First-principles data

The reaction GaCl(g) + H* → GaHCl* (insertion in a surface bond) at a surface Al atom on H-passivated AlN(0001) (H on three top atoms in four, 1.00 nm² cell) was studied in r2SCAN+rVV10 (remark: other bonds change too), where its Ga-Al distance at the transition state (a bond that the reaction forms) equals 2.91 Å, its Ga-H distance at the transition state (a bond that the reaction forms) equals 1.52 Å, its Al-H distance at the transition state (a bond that the reaction breaks) equals 2.64 Å and its lower bound on the transition state's imaginary frequency equals 877 cm-1.